First-principles data

Formula  System  Functional  Remark  G(product complex) − G(separated reactants) at 25 °C [kJ/mol]
breaking of the Si-O bond in a cluster model of SiO2, SiF3-OSiH3, on reaction with HF in the aqueous phase  microsolvated by 6 extra waters, 1 mol/L etchant, associative route  ωB97M-V/C-PCM//B3LYP-D4  this method missed its lab check  13.2
Si–Si bond breaking by F⁻ attack on Si(OH)3-SiF3 in water (cluster model for Si)  microsolvated by 3 extra waters, 1 mol/L etchant, associative route  ωB97M-V/C-PCM//B3LYP-D4  this method missed its lab check  -97.1
breaking of the Si-O bond in a cluster model of SiO2, Si(OH)3-OSi(OH)3, on reaction with H3PO4 in the aqueous phase  1 explicit waters beyond the reactants, c(etchant) = 1 mol/L, associative  ωB97M-V/C-PCM//B3LYP-D4  this method missed its lab check  18.3
attack by H2O2, with retention of its O–O bond, that ruptures the Y–O bond of an YF2(H2O)-OY(OH)2(H2O) cluster representing Y2O3 in aqueous medium  3 additional explicit water molecules, 1 M etchant, pathway in which the metal first binds the incoming group  r2SCAN-D4/SMD//B3LYP-D4  this method missed its lab check; includes the metal's uptake of water; the metal may hold too few waters; forms with a further bridge, which can be much lower, were left out  -88.4
the aqueous cleavage of the Ge-O bond of Ge(OH)3-OGe(OH)3 (a cluster model of GeO2) by HF  6 further explicit waters, etchant at 1 mol/L, associative path  r2SCAN-D4/SMD//B3LYP-D4  this method missed its lab check  3.6